First-principles data

| Compound | Space group | Case | Functional | Result |
|---|---|---|---|---|
| tetragonal Ta2Si3C5 | I-4m2, #119 | N on the C site (N_C) (site 2 of 3), doped with 10% nitrogen | PBEsol | unit-cell parameter a 3.163 angstrom; c lattice constant 23.43 angstrom; mean dopant–neighbour distance over the 4 closest atoms 1.969 angstrom; lattice volume change on a per-atom basis -1.161 % |
| cubic Na2Zn3Te4 | P-43m, #215 | - | LDA | unit-cell parameter a 6.322 angstrom |